{"compound": "Al2In2PSb3", "space_group": "Cm", "system": "(0 1 0) surface plane, 10.9-Å-thick slab", "method": "BEEF-vdW", "electron affinity [eV]": 4.24}
{"compound": "Cs4O4Ru", "space_group": "I4/m", "system": "(0 0 1) surface plane, 8.8-Å-thick slab", "method": "BEEF-vdW", "remark": "not the ground state; doubtful: the result may have an error that comes from the set-up or the analysis", "electron affinity [eV]": 1.91}
{"compound": "α-AlBr4Cu", "system": "(1 0 1) surface plane, 15.0-Å-thick slab", "method": "HSE06", "electron affinity [eV]": 2.84}
{"compound": "Cd3S3Te2Zn2", "space_group": "I-4m2", "system": "(1 0 0) surface plane, 8.4-Å-thick slab", "method": "HSE06", "electron affinity [eV]": 3.78}
{"compound": "CdPb2SeTe2", "space_group": "Imm2", "system": "(0 1 0) surface plane, 6.2-Å-thick slab", "method": "HISS+SOC", "remark": "doubtful: this k-mesh is coarse for a metal", "electron affinity [eV]": 3.81}
{"compound": "KMnF3", "system": "(100) film, about 9 Å thick, with H for the outermost F", "method": "HSE06", "electron affinity [eV]": 1.44}
{"compound": "AlCsTe2", "space_group": "I4/mcm", "system": "(1 0 0) surface plane, 13.4-Å-thick slab", "method": "r²SCAN", "electron affinity [eV]": 2.83}
{"compound": "MoS3SeW", "space_group": "Pmc21", "system": "isolated sheet, 2-layer slab", "method": "r²SCAN+D3(BJ)", "remark": "doubtful", "electron affinity [eV]": 4.64}